Calculated properties

vdW-DF-cx run on Cd2Re2O7 in Fd-3m finished: μ_spin(Re) = 0.00 μB